Compound & Case & Theory & Remark & C_Q (e²qQ/h) of ¹⁷O [MHz] \\
\hline
amorphous InGaZnO4 of low density (5.53 g/cm³) & O atom (bonded to 3 In and 1 Zn; 3.87 Å from the defect) at an O vacancy holding one H (charge +1; as H on metal; the missing O was bonded to 2 In and 1 Ga; nearest metals Ga at 2.0 Å, In at 2.1 Å, In at 2.7 Å, Ga at 3.0 Å and Zn at 3.3 Å) & LAK on r²SCAN geometries & such values missed their lab check; a learned potential made the glass & 2.02 \\